| formula | space group | case | method | result |
|---|---|---|---|---|
| VCr₃ | Fm-3m, #225 | - | r2SCAN | formation energy 0.1 eV per atom |
| cubic calcium hexafluorozirconate | Fm-3m, #225 | +2.4% biaxial strain in the (001) plane | HSE06 | calculated smallest direct gap 9.077 eV |
| ZnPbF₆ | R-3, #148 | +3% uniaxial strain along [1-100] | MACE-MPA-0 (machine-learned potential) | lowest optical phonon at the zone centre (negative if imaginary) 92.72 cm⁻¹ |
| cobalt monoboride (CoB) | Pnma, #62 | +1.6% biaxial strain in the (001) plane | HSE06 | lowest optical phonon at the zone centre (negative if imaginary) 179.7 cm⁻¹ |